First-principles data

Crystal	Case	Theory	Remark	E$_{removal}$ (easiest site found, any ligands from the surface) [eV]
clean p(2×2)-reconstructed Si(100) surface with asymmetric (buckled) dimers after uptake of 13.5 I atoms/nm²	removal of one surface atom as SiI3(g), periodic surface cell, 1.18 nm² in area	rev-vdW-DF2//r2SCAN+rVV10	not checked against measurements; a rebuilt layer, which a real surface needn't reach; an upper bound	1.34